crystal, space group, system, functional, remark, conduction-band effective mass [m_e], experimental value
CdBi2S4, R-3m, -, r2SCAN+D3(BJ), -, 0.24, -
In2GaAlN4, Imm2, +2% biaxial strain in the (001) plane, PBEsol, -, 0.12, -
CCl2F3I, Cmce, -, HSE06+D3(BJ), doubtful, 3.31, -
Ge2BiNbO6, "R3, no. 146", -, optB88-vdW, -, 1.86, -
Zn6SSe2Te3, "Aem2, no. 39", -, PBEsol, -, 0.10, -
Au2In2S3Te, "C2, no. 5", -, PBEsol, doubtful, 0.31, -
K2CdSiTe4, I-42m, -, LDA, -, 0.36, -
Zr2Pt3SSe9, "Cm, no. 8", -, r2SCAN+D3(BJ), -, 0.69, -
MgHgZn2Te4, "Amm2, no. 38", -, r²SCAN, -, 0.08, -
Cd4ScAlO7, "P6_3/mmc, no. 194", using the Zn4ScAlO7 cell parameters, r²SCAN, -, 0.31, -
Sc6MoO12, R-3, -, MS1, doubtful, 4.60, -
HfWO5, "C2/m, no. 12", -, r²SCAN, doubtful, 1.29, -
MgTl2CdF6, P4/mmm, -, PBEsol, -, 0.47, -
Ga2TeSe, "P-3m1, no. 164", -, LDA, doubtful, 0.27, -
TiO2(B), C2/m, "+1% uniaxial strain along [100], other dimensions held", GFN1-xTB (tight binding), doubtful, 2.51, "unstrained TiO2 (anatase, I41/amd): electron mass 1 m_e (approximate)"
C10H10F6IN2P, "C2/m, no. 12", -1.5% biaxial (100) strain at constant perpendicular cell length, r2SCAN+D4, doubtful, 2.34, -
CdGeBr4, "C2/m, no. 12", -, LDA, -, 0.43, -
C6H14N2, "P2_1/c, no. 14", ε_biax = +2.25% in the (001) plane, rVV10, -, 1.45, -
BiTlF6, "Fm-3m, no. 225", uniaxially strained by -1.2% along [001], HSE06, -, 0.42, -
Mg2Pb3Se3S2, Imm2, +0.75% uniaxial strain along [100], r²SCAN, -, 0.29, -
OsO2F4, "P6_1, no. 169", ε_biax = +1.5% in the (0001) plane, TASK, doubtful, 4.87, -
AgAlSe2O8, C2/m, -, PBEsol, -, 0.46, -
C7H6N4Te, "P-1, no. 2", -, r2SCAN+D4, -, 3.30, -
Pb5MgSeTe5, P3m1, -, LAK, -, 0.33, -